Simulation summary

hydroxylated monoclinic HfO2(-111) slab carrying 2.3 terminal OH groups, 2.3 bridging OH groups and 2.3 H2O molecules per square nanometer of surface, surface O atom (bonded to 2 H and Hf; donating an H bond to F; 0.2 Å below the adsorbate-free surface's top heavy atom) beside reacted hexafluorobutadiene (split into F (on Hf) and C4F5 (on O)), surface concentration Γ = 0.76 nm⁻² by r2SCAN ΔSCF on r2SCAN+rVV10 geometries (remark: its lab check passed, but had no case like this; other products may be lower) → O 1s binding energy (referenced to the vacuum level of the adsorbate-free surface, calibrated to one measured line) 538.90 eV, O 1s binding energy shift relative to the substrate peak 4.17 eV, initial-state term of ΔE_B(O 1s) relative to the substrate line 2.22 eV, O 1s final-state shift vs. the substrate line 1.95 eV